Calculated properties

[PBE] Re7W [Pmmm, orthorhombic]: electronic DOS in a window of about ±0.2 eV centered on the Fermi energy = 0.814 states/eV per atom